We ran rev-vdW-DF2 on scandium incorporated on the niobium sublattice (Sc_Nb) in NbHf2C3 in P-3m1 (on 1 of 4 sublattice sites) and found that its density of states within about 0.4 eV of the Fermi energy is 0.201 states/eV per atom.
We ran rev-vdW-DF2 on the (1 0 1) surface of Sc5Si3 in I4/mcm (11.9 Å thick film) and found that its density of states within about 0.2 eV of the Fermi energy is 1.112 states/eV per atom.
We ran r2SCAN+SOC on Si substituting for Ga in LaAuGa2 in R-3m (1 in 16) (remark: doubtful: it includes the strain energy of another functional's geometry) and found that its energy of substitution is 0.09 eV.
We ran r2SCAN on Pd2Fe5Mn in Cmmm and found that its cell parameter a is 8.330 angstrom, its lattice constant b is 8.446 angstrom and its unit-cell parameter c is 3.003 angstrom.